Calculations on Co-doped wurtzite ZnO with Co on 25% of cation sites (zero stress, single Zn36Co12O48 SQS, monodomain state) with DFT-HSE06 (remark: the same calculation in r2SCAN+rVV10 missed its lab check; an electronic state is unsure) yield a piezoelectric constant d33 of 9.6 pm/V, a piezoelectric constant d31 of -4.6 pm/V, a piezoelectric constant d15 of -9.8 pm/V and a piezoelectric constant d33,f of a clamped film (along c) of 5.06 pm/V.
Calculations on polar orthorhombic (Pca21) Hf0.5Zr0.5O2 with La on 12.5% of the cation sites and F on 6.25% of the anion sites (stress-free, one quasi-random Hf14Zr14La4O60F4 cell, single domain, axis 1 the long one and 3 along the polarization as counted from fluorite) with DFT-r2SCAN (remark: not checked against measurements) yield a piezoelectric constant d33 of -1.7 pm/V, a piezoelectric constant d31 of -5.8 pm/V, a piezoelectric constant d32 of -0.9 pm/V, a piezoelectric constant d15 of -4.1 pm/V, a piezoelectric constant d24 of 7.9 pm/V and a piezoelectric constant d33,f of a clamped film (along c) of -3.65 pm/V.
Calculations on Pca2₁ Hf0.75Zr0.25O2 with 3.12% Mg on cation sites, compensated by vacancies on 1.56% of O sites (σ = 0, Hf23Zr8MgO63 SQS (one configuration), monodomain, direction 1 = longest axis, direction 3 = +P defined from the fluorite structure) with r2SCAN+rVV10 (remark: not checked against measurements) yield a piezoelectric constant d33 of -1.9 pm/V, a piezoelectric constant d31 of -2.2 pm/V, a piezoelectric constant d32 of -2.3 pm/V, a piezoelectric constant d15 of -2.5 pm/V, a piezoelectric constant d24 of 7.2 pm/V and a piezoelectric constant d33,f of a clamped film (along c) of -3.27 pm/V.
Calculations on polar orthorhombic (Pca21) HfO2 with La on 6.25% of the cation sites and W on 3.12% of the cation sites (stress-free, one quasi-random Hf29La2WO64 cell, single domain, axis 1 the long one and 3 along the polarization as counted from fluorite) with DFT-PBEsol (remark: not checked against measurements) yield a piezoelectric constant d33 of -2.4 pm/V, a piezoelectric constant d31 of -4.2 pm/V, a piezoelectric constant d32 of -1.6 pm/V, a piezoelectric constant d15 of -3.1 pm/V, a piezoelectric constant d24 of 7.8 pm/V and a piezoelectric constant d33,f of a clamped film (along c) of -4.23 pm/V.
With DFT-HSE06, we obtain for Ca-doped wurtzite Zn0.67Mg0.33O with Ca on 16.7% of cation sites (zero stress, single Zn24Mg16Ca8O48 SQS, monodomain state) (remark: the same calculation in r2SCAN+rVV10 missed its lab check) a piezoelectric constant d33 of 26.0 pm/V, a piezoelectric constant d31 of -10.7 pm/V, a piezoelectric constant d15 of -8.6 pm/V and a piezoelectric constant d33,f of a clamped film (along c) of 11.51 pm/V.
With DFT-r2SCAN, we obtain for lithium- and titanium-codoped wurtzite GaN, with 8.33% and 16.7% of cation sites occupied, respectively (zero stress, single Ga36Ti8Li4N48 SQS, monodomain state) (remark: the same calculation in r2SCAN+rVV10 missed its lab check) a piezoelectric constant d33 of 4.5 pm/V, a piezoelectric constant d31 of -1.8 pm/V, a piezoelectric constant d15 of -2.2 pm/V and a piezoelectric constant d33,f of a clamped film (along c) of 3.28 pm/V.
With DFT-HSE06, we obtain for polar orthorhombic HfO2 (space group Pca2_1) with 3.12% of the cations replaced by Sr and 6.25% by Nb (σ = 0, Hf29Nb2SrO64 SQS (one configuration), monodomain, direction 1 = longest axis, direction 3 = +P defined from the fluorite structure) (remark: not checked against measurements) a piezoelectric constant d33 of -1.5 pm/V, a piezoelectric constant d31 of -5.4 pm/V, a piezoelectric constant d32 of -1.5 pm/V, a piezoelectric constant d15 of -3.6 pm/V, a piezoelectric constant d24 of 6.7 pm/V and a piezoelectric constant d33,f of a clamped film (along c) of -3.37 pm/V.
Calculations on lanthanum- and yttrium-doped Pca2_1 HfO2 with the two dopants on 3.12% and 3.12% of the cation sites respectively and 1.56% of the O sites vacant for charge compensation (σ = 0, Hf30LaYO63 SQS (one configuration), monodomain, direction 1 = longest axis, direction 3 = +P defined from the fluorite structure) with DFT (LDA) (remark: not checked against measurements) yield a piezoelectric constant d33 of -3.0 pm/V, a piezoelectric constant d31 of -0.9 pm/V, a piezoelectric constant d32 of -2.5 pm/V, a piezoelectric constant d15 of -1.5 pm/V, a piezoelectric constant d24 of 7.1 pm/V and a piezoelectric constant d33,f of a clamped film (along c) of -4.15 pm/V.